Computed values

[r2SCAN+rVV10] bare (-111) surface of monoclinic ZrO2, etch step *Zr + *OH + HCl(g) → *Zr-Cl + H2O(g) (HCl turning OH into H2O; once the site has reacted with 1 HCl), 1.33 nm^2 surface supercell (remark: not checked against measurements; other bonds change too): net reaction energy including product desorption, relative to the separated reactants = -0.31 eV, reaction energy from the separated reactants to the separated products, at the best site found = -0.37 eV, E_des of the gaseous product = 0.65 eV
[HSE06] free-standing 1T-PtSe2 monolayer with Bi at the Se site (remark: such sites, shapes and spins missed their lab check): N_↑ − N_↓ (q = +1) = 2 μ_B, distance from Bi to the nearest Pt atom, charge state q = +1 = 2.75 angstrom, net atomic charge of Bi from Bader analysis, charge state +1 = 0.82 e, N_↑ − N_↓ (q = 0) = 1 μ_B, distance from Bi to the nearest Pt atom, charge state q = 0 = 2.69 angstrom, net atomic charge of Bi from Bader analysis, charge state 0 = 0.76 e
[DLPNO-CCSD(T)/CBS//B3LYP-D4 plus ωB97M-V/SMD solvation] the aqueous cleavage of the Si-Si bond of Si(SiH3)F2-SiH3 (a cluster model of silicon) by two HF, 3 further explicit waters, etchant at 1 mol/L, its parts already together, associative path (remark: this method missed its lab check; the change with temperature is unreliable): log10 of the Eyring rate constant per bond (s⁻¹) at 80 °C and 1 M preassociated etchant = -4.1
[PBE0-D3(BJ)] gas-phase reaction PEt3 → PEt2 + Et: P-C internuclear distance to the outgoing ligand in the undissociated reactant = 1.849 angstrom, total Wiberg-Mayer bond order to the dissociating ligand = 0.96, relaxed force constant of the dissociating bond = 277 N/m, Σq_Bader over the atoms of the leaving ligand, reactant state = -0.50 e, ΔE_elec for dissociation into unrelaxed fragments = 338 kJ mol⁻¹
[r2SCAN+rVV10] antipolar Pbca HfO2 co-doped with 12.5% Al and 6.25% Ge on the cation sublattice and charge-compensated by 3.12% vacancies on the O sublattice, σ = 0, single SQS configuration, Hf26Al4Ge2O62: volume per cation = 32.13 Å3
[transition-state theory with Eckart tunneling on PW6B95-D3(BJ)//ωB97X-D3(BJ)] the gas-phase protolysis IrCp(CO)2 + HCOOH → Ir(HCOO)(CO)2 + CpH (remark: the same calculation in ωB97M-V missed its lab check on rates; part of the path wasn't followed, so the barrier may be higher): log₁₀ of the second-order rate constant (cm³ molecule⁻¹ s⁻¹) in the infinite-pressure limit at 100 °C = -28.5, log₁₀ of the second-order rate constant (cm³ molecule⁻¹ s⁻¹) in the infinite-pressure limit at 200 °C = -25.8, log₁₀ of the second-order rate constant (cm³ molecule⁻¹ s⁻¹) in the infinite-pressure limit at 300 °C = -23.9, log₁₀ of the second-order rate constant (cm³ molecule⁻¹ s⁻¹) in the infinite-pressure limit at 400 °C = -22.5
[ωB97X-D3(BJ)] gaseous TeEtCl⁺, doublet, cation of: chloro(ethyl)tellurium: net Hirshfeld charge on the Te atom = 0.73 e, net Hirshfeld charge on the Et ligand = 0.20 e, net Hirshfeld charge on the Cl atom = 0.07 e, Hirshfeld ρs(Te) = 0.81, spin population (Hirshfeld) of the ethyl fragment = 0.06, Hirshfeld ρs(Cl) = 0.13
[PBEsol] w-BeO:Mg with Mg at 25% of cation sites, σ = 0, single SQS configuration, Be36Mg12O48 (remark: not checked against measurements): clamped static relative permittivity perpendicular to the c axis = 7.75, static dielectric constant parallel to c at constant strain, ε∥^S = 9.46, high-frequency relative permittivity ε∞ perpendicular to c = 3.12, electronic dielectric constant along [0001] = 3.18